Calculated properties

1. wurtzite AlN, Hf-for-Al substitution paired with a Zn-for-Al substitution, charge -1, spin 1/2, about Cs symmetry, nucleus: N with 4 Al at 1.87 to 1.90 Å, 3.66 Å from the atom with the most spin, mean of 2 alike: HSE06 ¹⁴N Fermi contact hyperfine constant 14.0 MHz, dipolar hyperfine coupling T of ¹⁴N (A∥ = A_iso + 2T) 1.00 MHz, spin density integrated over the atom's Voronoi cell 0.036 electrons, atomic s spin population ρ_s (PAW sphere) 0.004 electrons, local p-channel spin population (PAW-sphere projection) 0.011 electrons